Simulation summary

Compound	Symmetry	Theory	Result
indium gallium aluminum phosphide (In3GaAlP5)	No. 160	PET-OMAD-S (machine-learned potential)	elastic stiffness coefficient c44 29.82 GPa; Poisson's ratio (Voigt–Reuss–Hill average) 0.292; hardness (Vickers, empirical estimate) 5.128 GPa; longitudinal acoustic velocity (polycrystalline average) 5.217 km s⁻¹; polycrystalline transverse sound velocity 2.829 km s⁻¹; Θ_D (elastic) 328.9 K
yttrium zirconium titanium nitride (Y3ZrTi2N6)	No. 12	HSE06	formation energy -1.75 eV per atom